Simulation summary

According to LDA, FeMn (#129) (+1.5% biaxial strain in the (001) plane) has a DOS within ~0.2 eV of E$_F$ of 1.523 states/eV per atom, a Fermi velocity averaged over the Fermi surface of 1.763 10⁵ m/s, a degree of spin polarisation around E$_F$ of 45.84 % and a largest atomic spin magnetic moment of 2.069 μ_B.